DFT results

Calculations on In2Al2PAs3 in P3m1 (+2.4% biaxial strain in the (10-10) plane) with HSE yield a calculated lowest direct band-gap energy E_dir of 1.105 eV, an E_strain of 12.12 meV atom⁻¹ and a direction-averaged in-plane stress σ_ip (positive for tension) of 3.165 GPa.
With HSE, we obtain for SnAg₂Au in P3m1 a mean density of states in a window of roughly ±0.2 eV centred on E_F of 0.295 states/eV per atom and a ⟨v_F⟩ of 10.62 10⁵ m/s.
With r²SCAN, we obtain for Cu₃V in Pm3̄m a magnetic moment per atom of 0.83 μ_B/atom.
With MACE-MPA-0 (machine-learned potential), we obtain for Sn6Si3Ge in R3m (+1% uniaxial strain along [11-20]) a mean atomic volume of 29.2 Å^3/atom.